[HSEsol+SOC] tetragonal Cd4AgAl3 in P4/mmm: average volume per atom = 18.9 Å3/atom